First-principles data

According to r²SCAN + SOC, positive charge carriers (holes) in tetragonal ordered Mg0.25Hg0.25Zn0.5Se (space group I-42m) has a Seebeck coefficient at 600 K (doping 1e+18 per cm³) of 629 μV/K, a Seebeck coefficient at 600 K (doping 1e+19 per cm³) of 432 μV/K, a Seebeck coefficient at 600 K (doping 1e+20 per cm³) of 246 μV/K and a Seebeck coefficient at 600 K (doping 1e+21 per cm³) of 105 μV/K. According to HSE06 + SOC, positive charge carriers (holes) in orthorhombic Sr2ZnF6 (space group Cmce) (remark: The holes are so heavy that they may hop rather than move in bands, which the calculation assumes) has a Seebeck coefficient at 600 K (doping 1e+18 per cm³) of 843 μV/K, a Seebeck coefficient at 600 K (doping 1e+19 per cm³) of 645 μV/K, a Seebeck coefficient at 600 K (doping 1e+20 per cm³) of 446 μV/K and a Seebeck coefficient at 600 K (doping 1e+21 per cm³) of 245 μV/K.